First-principles data

interstitial F atom at the Ru(0001)/CoSi2(111) coincidence interface with Si termination on the CoSi2 side, most stable interstitial site that displaces no host atom, one solute atom per 0.86 nm², matched at 7:13 surface cells, rotated by 5.2°, Ru strained by 2% and 2% by r²SCAN (remark: not checked against measurements; an idealized interface, with no sites tried inside the Ru) -> segregation energy from its most stable form, which pushes one Co off its site into an interstice, in bulk CoSi2 (negative if bound) 0.05 eV
interstitial C at the Σ9 (221)[1-10] symmetric tilt grain boundary in fluorite CoSi2, 1 solute atom per 1.27 nm² by RPBE (remark: not checked against measurements; it's nearly two separate defects in one place) -> segregation energy from its most stable form, which pushes one Co off its site into an interstice, in bulk CoSi2 (negative if bound) (most stable site) -0.58 eV
interstitial F at the coincidence interface of Si-terminated CoSi2(111) with two sheets of graphene, a single solute atom per 1.10 nm², 3:7 in-plane cell ratio, misoriented by 10.9°, graphene strained 0.1%/0.1% by RPBE+D4 (remark: not checked against measurements; an idealized interface, with no sites tried inside the graphene) -> segregation energy from its most stable form, which pushes one Co off its site into an interstice, in bulk CoSi2 (negative if bound) (most stable site) -3.04 eV